DFT results

Task: estimate the r2SCAN on HSE06 geometries result for the Al(Hf)–La(Zr) pair in HZO (Pc, #7) (polar orthorhombic phase, Hf and Zr in alternate (001) planes, charge -1, spin 1/2, about C1 symmetry, nucleus: Zr with 7 O at 2.06 to 2.28 Å, 2.14 Å from the atom with the most spin) (remark: this charge is never the stable one).
Answer: C_Q(⁹¹Zr) 30.0 MHz and Voronoi spin population of the atom -0.017 electrons